First-principles data

Crystal & Case & Functional & Remark & Quadrupole coupling C_Q of ¹¹⁵In [MHz] \\
\hline
amorphous InGaZnO4 (cooled at 270 K/ps) & In atom (bonded to 6 O; 3.73 Å from the defect) at interstitial H (charge +1; as a hydroxyl; nearest metals Ga at 2.3 Å, Ga at 2.5 Å, In at 3.2 Å, Ga at 3.4 Å and In at 3.5 Å) & LAK on r2SCAN geometries & such values missed their lab check, which had only other elements; a learned potential made the glass; includes a lasting rearrangement of the glass & -172 \\